Simulation summary

[r2SCAN+rVV10] CF2Y2 (space group P-3m1): mean atomic volume = 14.6 Å³ per atom
[r²SCAN] CaCo2LaO6 (space group P21): mean atomic volume = 10.6 Å³ per atom
[HSEsol] Cs2RbI3 (space group Cmcm): mean atomic volume = 48.5 Å³ per atom
[r²SCAN] AgAuF6 (space group R-3m): mean atomic volume = 13.2 Å³ per atom
[GGA-PBE] ErPtSn (space group P-62m): mean atomic volume = 21.6 Å³ per atom
[r2SCAN+rVV10] Be2MnN2 (space group I4/mmm): mean atomic volume = 10.1 Å³ per atom
[r²SCAN] Rb2Nb3Tc3Te6 (space group Pm): mean atomic volume = 29.0 Å³ per atom
[r²SCAN] CoLa2Mg (space group Pnma): mean atomic volume = 26.0 Å³ per atom